Calculated properties

CH<sub>3</sub>CH(CH<sub>3</sub>)OH* on Co(0001); rev-vdW-DF2; shortest bond from adsorbate O to surface Co: 2.15 Å; longest C-C bond length within the adsorbate: 1.52 Å; C-O bond length within the adsorbate: 1.47 Å